DFT results

V4Si3Ge in R3; LDA (remark: doubtful: it includes the strain energy of another functional's geometry); energy relative to the composition-weighted average of VGe and VSi in their P213 forms: 6.470 meV/atom